At the rev-vdW-DF2 level, the reaction Rh(acac)3* → Rh(acac)2* + acac* on Al/Rh-terminated RhAl(110) (acac: acetylacetonate) (remark: the barrier may be far too high, as the path may not begin at the reactant's lowest pose; DFT didn't follow the whole path) shows a zero-point correction to the forward barrier of -0.05 eV.
At the DFT (r2SCAN) level, a Si dangling bond (backed by two Si and one O) near the interface of HfO2/SiO2 on Si(001) (model 2) (0.5 Å into the Si from interface 4, the lower (001) face of Si against SiO2, total charge -1, reaction: Si-H → H in one of that atom's back bonds) (remark: one path at one site in one model; a carrier stays in the bands, so the reacting atoms have another charge; only H's modes are counted; the same calculation in HSE06 missed its lab check) shows a zero-point correction to the forward barrier (with hydrogen) of -0.058 eV, a zero-point correction to the forward barrier (with deuterium) of -0.041 eV, a zero-point correction to the reverse barrier (with hydrogen) of -0.034 eV, a zero-point correction to the reverse barrier (with deuterium) of -0.024 eV, a zero-point correction to the reaction energy (with hydrogen) of -0.024 eV and a zero-point correction to the reaction energy (with deuterium) of -0.017 eV.
At the DFT (r2SCAN) level, a C dangling bond (three Si back bonds) near the interface of SiO₂ with the polar faces of 4H-SiC (0.8 Å into the 4H-SiC from interface 2, the C face, (000-1), of 4H-SiC against SiO2, total charge -1, reaction: C-H + H in a bond of the channel → bare C + H2) (remark: one path at one site in one model; the bonds that change differ from those named; more than one step, with one saddle converged; only one step of a longer route, starting from an intermediate; the bond breaks after this top; only H's modes are counted, with one too many at the saddle; the same calculation in HSE06 missed its lab check) shows a zero-point correction to the forward barrier (with hydrogen) of -0.146 eV, a zero-point correction to the forward barrier (with deuterium) of -0.103 eV, a zero-point correction to the reverse barrier (with hydrogen) of 0.121 eV and a zero-point correction to the reverse barrier (with deuterium) of 0.085 eV.
According to DFT (r2SCAN), an O vacancy near the interface of amorphous Al2O3 on ZnO(11-20) (2.1 Å into the amorphous Al2O3 from interface 1, total charge 0, reaction: the O vacancy + H2 → 2 H on its cations) (remark: one path at one site in one model; may include a change elsewhere in the stack; only H's modes are counted; not checked against measurements) has a zero-point correction to the forward barrier (with hydrogen) of -0.149 eV, a zero-point correction to the forward barrier (with deuterium) of -0.105 eV, a zero-point correction to the reverse barrier (with hydrogen) of -0.166 eV, a zero-point correction to the reverse barrier (with deuterium) of -0.117 eV, a zero-point correction to the reaction energy (with hydrogen) of 0.017 eV and a zero-point correction to the reaction energy (with deuterium) of 0.012 eV.
At the DFT (r2SCAN) level, a Ga DB (As_2O back-bonded) near Al₂O₃/GaAs(001) with Ga termination (0.8 Å into the GaAs from interface 1, the upper cation-terminated (001) face of GaAs against Al2O3, total charge 0, reaction: among the atoms of Ga• + HF, a step that breaks As-Ga, Al-O and F-H and forms Al-F) (remark: one path at one site in one model; a more direct path may be much lower; the start is hardly a minimum; only H's modes are counted, with one too many at the saddle; not checked against measurements) shows a zero-point correction to the forward barrier (with hydrogen) of -0.020 eV, a zero-point correction to the forward barrier (with deuterium) of -0.014 eV, a zero-point correction to the reverse barrier (with hydrogen) of -0.068 eV, a zero-point correction to the reverse barrier (with deuterium) of -0.048 eV, a zero-point correction to the reaction energy (with hydrogen) of 0.048 eV and a zero-point correction to the reaction energy (with deuterium) of 0.034 eV.
According to DFT (r2SCAN), an O vacancy near the SiO₂/strained-Si₀.₅Ge₀.₅(001) interface, strain set by Si (0.9 Å into the Si0.5Ge0.5 from interface 1, total charge 0, reaction: among the atoms of Si-Si + NH3, a step that breaks N-H and forms Si-H) (remark: one path at one site in one model; a more direct path may be much lower; only H's modes are counted; not checked against measurements) has a zero-point correction to the forward barrier (with hydrogen) of -0.194 eV, a zero-point correction to the forward barrier (with deuterium) of -0.137 eV, a zero-point correction to the reverse barrier (with hydrogen) of -0.067 eV, a zero-point correction to the reverse barrier (with deuterium) of -0.047 eV, a zero-point correction to the reaction energy (with hydrogen) of -0.128 eV and a zero-point correction to the reaction energy (with deuterium) of -0.090 eV.
According to DFT (r2SCAN), a Si dangling bond (backed by three O) near the interface of nitrided SiO2 on Si0.75Ge0.25(110) strained to Si (6.1 Å into the amorphous SiO2 from interface 1, total charge 0, reaction: Si• + H2O → Si-OH + H) (remark: one path at one site in one model; the bonds that change differ from those named; only one step of a longer route, starting from an intermediate; the products have a lower arrangement; only H's modes are counted; not checked against measurements) has a zero-point correction to the forward barrier (with hydrogen) of -0.257 eV, a zero-point correction to the forward barrier (with deuterium) of -0.182 eV, a zero-point correction to the reverse barrier (with hydrogen) of 0.020 eV, a zero-point correction to the reverse barrier (with deuterium) of 0.014 eV, a zero-point correction to the reaction energy (with hydrogen) of -0.277 eV and a zero-point correction to the reaction energy (with deuterium) of -0.196 eV.
According to DFT (r2SCAN), trivalent Ge center back-bonded to two Ge atoms and one O atom near the Ge(001)/GeO₂ interface (0.9 Å into the Ge from interface 1, total charge 0, reaction: Ge-H + NH3 → Ge-NH2 + H2) (remark: one path at one site in one model; the bonds that change differ from those named; an end point may not be fully relaxed; may include a change elsewhere in the stack; more than one step, with one saddle converged; the path dips below its start; only H's modes are counted; not checked against measurements) has a zero-point correction to the forward barrier (with hydrogen) of -0.223 eV, a zero-point correction to the forward barrier (with deuterium) of -0.158 eV, a zero-point correction to the reverse barrier (with hydrogen) of -0.034 eV, a zero-point correction to the reverse barrier (with deuterium) of -0.024 eV, a zero-point correction to the reaction energy (with hydrogen) of -0.189 eV and a zero-point correction to the reaction energy (with deuterium) of -0.133 eV.
According to rev-vdW-DF2, the reaction MoO(OH)I2* → MoO2I2* + H* on Mo(111) has a zero-point correction to the forward barrier of -0.15 eV.
According to DFT (r2SCAN), a regular Zr-O bond near the interface of monoclinic ZrO₂(001) on amorphous SiO₂ (0.3 Å into the monoclinic ZrO2 from interface 1, total charge 0, reaction: Zr-O + H2 → Zr-H + H-O) (remark: one path at one site in one model; only H's modes are counted; not checked against measurements) has a zero-point correction to the forward barrier (with hydrogen) of 0.049 eV, a zero-point correction to the forward barrier (with deuterium) of 0.035 eV, a zero-point correction to the reverse barrier (with hydrogen) of -0.132 eV, a zero-point correction to the reverse barrier (with deuterium) of -0.094 eV, a zero-point correction to the reaction energy (with hydrogen) of 0.182 eV and a zero-point correction to the reaction energy (with deuterium) of 0.129 eV.
At the DFT (r2SCAN) level, a Si dangling bond back-bonded to three Si atoms near the HfO₂/Si(001) interface (0.7 Å into the Si from interface 2, the lower (001) face of Si against HfO2, total charge -1, reaction: Si-H → bare Si + H in a nearby bond) (remark: one path at one site in one model; only H's modes are counted, with one too many at the saddle; the same calculation in HSE06 missed its lab check) shows a zero-point correction to the forward barrier (with hydrogen) of -0.008 eV, a zero-point correction to the forward barrier (with deuterium) of -0.005 eV, a zero-point correction to the reverse barrier (with hydrogen) of -0.009 eV, a zero-point correction to the reverse barrier (with deuterium) of -0.006 eV, a zero-point correction to the reaction energy (with hydrogen) of 0.001 eV and a zero-point correction to the reaction energy (with deuterium) of 0.001 eV.
According to DFT (r2SCAN), a Si dangling bond back-bonded to three Si atoms near the Al₂O₃/Si(001) interface (0.9 Å into the Si from interface 1, the upper (001) face of Si against Al2O3, total charge -1, reaction: Si-H + H in a bond of the channel → bare Si + H2) (remark: one path at one site in one model; the bonds that change differ from those named; the products have a lower arrangement; only H's modes are counted; the same calculation in HSE06 missed its lab check) has a zero-point correction to the forward barrier (with hydrogen) of -0.114 eV, a zero-point correction to the forward barrier (with deuterium) of -0.080 eV, a zero-point correction to the reverse barrier (with hydrogen) of -0.099 eV, a zero-point correction to the reverse barrier (with deuterium) of -0.070 eV, a zero-point correction to the reaction energy (with hydrogen) of -0.015 eV and a zero-point correction to the reaction energy (with deuterium) of -0.010 eV.
According to DFT (r2SCAN), missing O atom near the interface of a HfO₂ film on GaN(0001) (0.8 Å into the amorphous HfO2 from interface 1, the Ga face, (0001), of GaN against HfO2, total charge +1, reaction: H in the O vacancy → the vacancy + H on a nearby anion) (remark: one path at one site in one model; the products have a lower arrangement; only H's modes are counted; not checked against measurements) has a zero-point correction to the forward barrier (with hydrogen) of -0.049 eV, a zero-point correction to the forward barrier (with deuterium) of -0.034 eV, a zero-point correction to the reverse barrier (with hydrogen) of -0.153 eV, a zero-point correction to the reverse barrier (with deuterium) of -0.108 eV, a zero-point correction to the reaction energy (with hydrogen) of 0.105 eV and a zero-point correction to the reaction energy (with deuterium) of 0.074 eV.
At the DFT (r2SCAN) level, a Ge dangling bond back-bonded to three Ge atoms near the HfO₂/Ge(001) interface (0.6 Å into the Ge from interface 1, the upper (001) face of Ge against HfO2, total charge 0, reaction: Ge-H → H in one of that atom's back bonds) (remark: one path at one site in one model; the bonds that change differ from those named; the reactants have a lower arrangement; only H's modes are counted; not checked against measurements) shows a zero-point correction to the forward barrier (with hydrogen) of -0.088 eV, a zero-point correction to the forward barrier (with deuterium) of -0.062 eV, a zero-point correction to the reverse barrier (with hydrogen) of -0.064 eV, a zero-point correction to the reverse barrier (with deuterium) of -0.045 eV, a zero-point correction to the reaction energy (with hydrogen) of -0.024 eV and a zero-point correction to the reaction energy (with deuterium) of -0.017 eV.
According to DFT (r2SCAN), vacant O site near the boundary between non-crystalline La₂O₃ and non-crystalline HfO₂ (0.5 Å into the amorphous HfO2 from interface 1, total charge +1, reaction: H in the O vacancy → the vacancy + H on a nearby anion) (remark: one path at one site in one model; the end is hardly a minimum; only H's modes are counted, with one too many at the saddle; not checked against measurements) has a zero-point correction to the forward barrier (with hydrogen) of 0.083 eV, a zero-point correction to the forward barrier (with deuterium) of 0.058 eV, a zero-point correction to the reverse barrier (with hydrogen) of -0.011 eV, a zero-point correction to the reverse barrier (with deuterium) of -0.008 eV, a zero-point correction to the reaction energy (with hydrogen) of 0.093 eV and a zero-point correction to the reaction energy (with deuterium) of 0.066 eV.
According to DFT (r2SCAN), an O vacancy near the interface of monoclinic HfO₂(001) on amorphous SiO₂ (0.5 Å into the monoclinic HfO2 from interface 2, total charge +2, reaction: H in the O vacancy + H on a nearby anion → the vacancy + H2) (remark: one path at one site in one model; an end point may not be fully relaxed; more than one step, with one saddle converged; the path dips below its start; only H's modes are counted, with one too many at the saddle; not checked against measurements) has a zero-point correction to the forward barrier (with hydrogen) of -0.029 eV, a zero-point correction to the forward barrier (with deuterium) of -0.021 eV, a zero-point correction to the reverse barrier (with hydrogen) of 0.047 eV, a zero-point correction to the reverse barrier (with deuterium) of 0.033 eV, a zero-point correction to the reaction energy (with hydrogen) of -0.076 eV and a zero-point correction to the reaction energy (with deuterium) of -0.054 eV.
According to DFT (r2SCAN), an O vacancy near the interface of amorphous SiO2 on β-Ga2O3(-201) (1.2 Å into the β-Ga2O3 from interface 2, total charge +1, reaction: H in the O vacancy → the vacancy + H on a nearby anion) (remark: one path at one site in one model; may include a change elsewhere in the stack; only H's modes are counted; not checked against measurements) has a zero-point correction to the forward barrier (with hydrogen) of -0.078 eV, a zero-point correction to the forward barrier (with deuterium) of -0.055 eV, a zero-point correction to the reverse barrier (with hydrogen) of -0.140 eV, a zero-point correction to the reverse barrier (with deuterium) of -0.099 eV, a zero-point correction to the reaction energy (with hydrogen) of 0.062 eV and a zero-point correction to the reaction energy (with deuterium) of 0.044 eV.